First-principles data

Within r²SCAN, MoPt6Zn in P4/mmm (remark: metallic, and in good metals electrons carry most of the heat) is found to have a κ$_{el}$ at room temperature from the Wiedemann–Franz relation of 23 W/m-K, a Pugh's ratio B/G of 2.62, a longitudinal sound velocity v$_L$ of 4.57 km s⁻¹, a transverse sound velocity of 2.30 km s⁻¹, an average speed of sound of 2.58 km s⁻¹, a θ$_{Debye}$ of 311 K and a glass limit of κ$_{lat}$ of 0.84 W/m-K.
Within r²SCAN, TiW$_2$ in #164 (remark: metallic, and in good metals electrons carry most of the heat) is found to have a κ$_{el}$ at room temperature from the Wiedemann–Franz relation of 47 W/m-K, a Pugh's ratio B/G of 2.77, a longitudinal sound velocity v$_L$ of 4.95 km s⁻¹, a transverse sound velocity of 2.44 km s⁻¹, an average speed of sound of 2.74 km s⁻¹, a θ$_{Debye}$ of 324 K and a glass limit of κ$_{lat}$ of 0.86 W/m-K.